Simulation summary

Task: estimate the DFT (r2SCAN) result for Mo2NbTa8 [C2/m].
Answer: elastic constant (C44) 67.9 GPa, elastic constant (C55) 76.2 GPa, elastic constant (C66) 62.9 GPa, elastic constant (C15) -5.4 GPa, elastic constant (C25) -9.0 GPa and elastic constant (C35) 2.3 GPa

Q: What does DFT (r2SCAN) give for CsCl-type neptunium arsenide [Pm-3m]?
A: The nearest neighbours (Np–As) is 3.10 Å.

Q: What does r²SCAN+rVV10 give for Cu2Ba3K2Sb2S10 [C2/m]?
A: The volume is 25 Å³ per atom.

Q: What does r²SCAN+rVV10 give for CaBaN [P3m1]?
A: The plasma frequency is 2.54 eV, the rms Fermi velocity is 4.67 ×10⁵ m/s, the resistivity times mean free path is 36.2 ×10⁻¹⁶ Ω m², the lowest plasma frequency is 0.99 eV, the highest plasma frequency is 3.03 eV and the resistivity times mean free path along best axis is 25.5 ×10⁻¹⁶ Ω m².